Calculated properties

NbCl4 (C2/m, #12) by HSE06+D3(BJ) (remark: doubtful: it includes the strain energy of another functional's geometry) => ΔHf -1.43 eV atom⁻¹ [measured: formation enthalpy -694.5 kJ/mol, or -1.44 eV/atom (298 K)]
ScIn2AlGaN5 (Cm, #8) by PET-MAD-S 1.6+D3(BJ) (machine-learned potential) => ΔHf -0.87 eV atom⁻¹
Nb2CSe2 (P-3m1, #164), 2D sheet, 1L nanosheet by vdW-DF-C09 => ΔHf -0.84 eV atom⁻¹
Ag2F5 (C2/c, #15) by SevenNet-0 (machine-learned potential) => ΔHf -1.03 eV atom⁻¹
Sc4O5 (I4/m, #87) by HSE06 (remark: doubtful: it includes the strain energy of another functional's geometry) => ΔHf -3.32 eV atom⁻¹
Ca4AuSnN2 (Amm2, #38) by PET-MAD-S 1.6 (machine-learned potential) => ΔHf -0.89 eV atom⁻¹
In8GaBi2 (Immm, #71) by HSE06 (remark: doubtful: it includes the strain energy of another functional's geometry) => ΔHf 0.04 eV atom⁻¹
NiAuSn2 (Pmmn, #59) by SevenNet-l3i5 (machine-learned potential) => ΔHf -0.20 eV atom⁻¹